First-principles data

rev-vdW-DF2 run on bare Pt(111), ordered monolayer of the carboxylic acid C3H6O2 (R-COOH → RCOO* + ½ H2, R = ethyl), 3.75 molecules per nm², 1 per cell (remark: this kind of calculation missed its lab check) finished: d_SAM (top uncoated-surface atom to top adsorbate atom, excl. H) = 4.3 Å
DFT (r2SCAN) run on W substituting for Si at the Σ9 (221)[1-10] symmetric tilt grain boundary in fluorite CoSi2, 0.79 solute atoms per nm² finished: shortest W–Si interatomic distance = 2.45 Å, shortest W–Co interatomic distance = 2.64 Å, Bader charge on the tungsten solute = 0.48 e, change in grain boundary normal expansion with respect to the clean boundary = -0.04 Å